Calculated properties

crystal  symmetry  case  functional  volume per atom [Å³/atom]
tetragonal GaAl2As3  I-4m2  +2% strain applied along the [001] axis  optPBE-vdW  24